Calculated properties

amorphous InGaZnO4 of low density (4.75 g/cm³), O atom (bonded to 1 Ga and 2 Zn; 3.47 Å from the defect) at interstitial H (charge -1; as a hydroxyl; nearest metals Ga at 2.3 Å, Zn at 2.5 Å, Ga at 2.7 Å, Ga at 2.8 Å and Zn at 3.0 Å) by HSE06 on r2SCAN geometries (remark: such values missed their lab check; a learned potential made the glass; it may ionize in a larger cell; metals trap two of the electrons, and in HSE06 such forms are almost never as stable as charge +1; includes a lasting rearrangement of the glass) → quadrupole coupling C_Q of ¹⁷O 3.87 MHz
non-crystalline In–Ga–Zn oxide with [In]:[Ga]:[Zn] = 1:3:2, O atom (bonded to 2 Ga and 1 Zn; 3.31 Å from the defect) at interstitial H (charge -1; as H on metal; nearest metals Ga at 1.6 Å, Ga at 2.5 Å, Zn at 2.8 Å, Zn at 2.9 Å and Zn at 3.4 Å) by r2SCAN (remark: such values missed their lab check; a learned potential made the glass; usually not the lowest form at this charge; includes a lasting rearrangement of the glass) → quadrupole coupling C_Q of ¹⁷O 4.67 MHz, field-gradient asymmetry η 0.83
non-crystalline In–Ga–Zn oxide with [In]:[Ga]:[Zn] = 1:1:2, O atom (bonded to 1 In and 3 Zn at 1.94 to 2.10 Å), defect-free, quenched sample 1 by r2SCAN (remark: such values missed their lab check; a learned potential made the glass) → quadrupole coupling C_Q of ¹⁷O 1.86 MHz, field-gradient asymmetry η 0.82
amorphous In-Ga oxide (In:Ga = 3:1), O atom (bonded to 4 In; 3.65 Å from the defect) at an O vacancy (charge +2; the missing O was bonded to 3 In and 1 Ga; nearest metals Ga at 1.9 Å, In at 2.3 Å, In at 2.5 Å, In at 2.5 Å and In at 3.4 Å) by LAK on r2SCAN geometries (remark: such values missed their lab check; a learned potential made the glass; includes a lasting rearrangement of the glass) → quadrupole coupling C_Q of ¹⁷O 1.51 MHz